DFT results

[r2SCAN] SrBi2F8 (C2/m): magnitude of CQ(Bi) = 97.0 MHz, maximum bismuth nuclear quadrupole resonance (NQR) frequency = 15.8 MHz